First-principles data

PBEsol gives a 2D sheet of Br6CdNi2 (uniaxially strained in-plane by +2%, normal to a shortest lattice vector, remaining dimensions unchanged) a magnetic moment per atom of 0.44 μB/atom.
PBE gives CoCu2Ni (P3m1, #156) (ε_biax = -2% in the (0001) plane) a magnetic moment per atom of 0.53 μB/atom.
PBE gives Co2FeNi2Ru (Pm, #6) (+1% [010] uniaxial strain) a magnetic moment per atom of 1.14 μB/atom.
LDA gives grattarolaite (Fe3PO7) (R3m) (remark: not the ground state) a magnetic moment per atom of 1.36 μB/atom.